- diamond cubic Si (Fd-3m), Al$_{Si}$-Co$_{i}$ complex, charge 0, spin 1, about C3v symmetry, nucleus: Si with 4 Si at 2.35 to 2.36 Å, 4.53 Å from the atom with the most spin, mean of 3 alike: PBEsol on HSE06 geometries (remark: the isotropic part lacks core polarization) isotropic ²⁹Si hyperfine coupling a -3.48 MHz, axial ²⁹Si hyperfine coupling b (A∥ = a + 2b) -0.58 MHz